{"formula": "cubic PtP2(100) with a rhombohedral NaHoS2(10-14) overlayer", "xc": "r2SCAN+rVV10", "work of separation [J/m²]": 0.78, "shortest distance across [Å]": 2.23, "interface dipole [eV]": -2.16}
{"formula": "Pm-3m HoTl(110) on C2/c Y2SiO5(20-1)", "xc": "r2SCAN+rVV10", "remark": "this method failed a lab check: work of separation", "work of separation [J/m²]": 1.69}